Calculated properties

| formula | system | theory | remark | ⁶⁷Zn quadrupolar coupling constant C_Q [MHz] | quadrupolar asymmetry parameter ηQ |
|---|---|---|---|---|---|
| amorphous InGaZnO4 quenched at 270 K/ps | Zn atom (bonded to 4 O; 2.42 Å from the defect) (the higher in coupling of 2 such) at an O vacancy holding two H (charge +2; as one H on metal and a hydroxyl; the missing O was bonded to 2 Ga and 1 Zn; nearest metals Ga at 1.8 Å, Zn at 1.9 Å, Ga at 2.4 Å, In at 2.8 Å and Zn at 3.6 Å) | r²SCAN | such values missed their lab check; a learned potential made the glass; includes a lasting rearrangement of the glass | 28.4 | 0.59 |